Calculated properties

[transition-state theory on ωB97M-V//r2SCAN+rVV10] hydroxyl-covered α-Al2O3(0001) surface bearing 15.3 bridging OH groups nm⁻², reaction O-H* + AlMe2Cl → O-AlMeCl* + CH4 (first ligand exchange), 1.37 nm² cell (remark: r2SCAN+rVV10 missed its lab check on barriers): log10 k (s⁻¹) for barrier crossing from the adsorbed state, 100 °C = 3.5, log10 k (s⁻¹) for barrier crossing from the adsorbed state, 200 °C = 5.4, log10 k (s⁻¹) for barrier crossing from the adsorbed state, 300 °C = 6.7, log10 k (s⁻¹) for barrier crossing from the adsorbed state, 400 °C = 7.5